Computed values

| formula | symmetry | method | result |
|---|---|---|---|
| Zn2Ti8C3N3 | P-3m1 | r2SCAN | Ti 3d electron count per atom (filled states) 2.7; Ti 3d-band center vs. EF (occupied states) -2.91 eV; Zn 3d electron count per atom (filled states) 9.9; Zn 3d-band center vs. EF (occupied states) -6.91 eV; C 2p electron count per atom (filled states) 3.4; C 2p-band center vs. EF (occupied states) -3.37 eV |
| CdMnO3 | R-3 | r²SCAN+U | DOS effective mass md* of the conduction band 4.4 m0; conduction band effective density of states Nc at room temperature 2.3e+20 cm⁻³; splitting between the lowest CB and the next like-spin CB 0.26 eV; separation between the spin-up and spin-down conduction band minima 0.94 eV; hole effective mass mh* 3.3 m0; valence-band density-of-states effective mass 6.3 m0 |
| BiTlTe2 | R-3m | r²SCAN+rVV10 | bulk elastic modulus 35 GPa |
| In2ZnMgSr | I4mm | r2SCAN | Zn 3d electron count per atom (filled states) 10; Zn 3d-band center vs. EF (occupied states) -7.40 eV; In 5s electron count per atom (filled states) 1.4; In 5s-band center vs. EF (occupied states) -5.29 eV; In 5p electron count per atom (filled states) 2.8; In 5p-band center vs. EF (occupied states) -2.37 eV |
| K3NiNp2O9 | P3m1 | r²SCAN+U | calculated band-gap energy 1.07 eV |
| Na5AgSi2S7 | C2/c | r2SCAN | Ag 4d electron count per atom (filled states) 9.9; Ag 4d-band center vs. VBM (occupied states) -2.83 eV; Si 3p electron count per atom (filled states) 2.2; S 3p electron count per atom (filled states) 4.9; S 3p-band center vs. VBM (occupied states) -2.35 eV |
| LaBaCl5 | C2/c | r²SCAN+rVV10 | bulk elastic modulus 41 GPa |
| Zr8MnGa2 | Immm | r2SCAN | E_f -0.17 eV/atom |
| MoTl2Cl6 | I4/mmm | r²SCAN+U+rVV10 | total magnetic moment per atom 0.00 μ_B/atom |
| Nb2PuO8 | C2/m | r2SCAN | magnetic moment at the Pu site 1.64 μ_B |
| Sr3Co(CN)3 | P63/m | r2SCAN | bulk elastic modulus 66 GPa |
| Sr2Zn4Ge3Bi | P-4m2 | r2SCAN | ε2^inter(0.5 eV) 20; ε2^inter(0.75 eV) 12; ε2^inter(1 eV) 11; ε2^inter(1.25 eV) 12; ε2^inter(1.5 eV) 12; ε2^inter(2 eV) 22 |
| TaTe2Cl6 | P-1 | r²SCAN+rVV10 | electron mass 5° off the a-axis 0.56 m0; conduction-band effective mass at 5° to the b direction 1.9 m0 |
| IrTiBa | P4/nmm | r2SCAN | E_f -0.54 eV/atom |
| AuCuHf4 | P4/mmm | r2SCAN | bulk elastic modulus 133 GPa |
| Zn3Fe3As4O16 | P21/c | r²SCAN+U | hull distance 48 meV atom⁻¹; mass per unit volume 4.68 g/cc |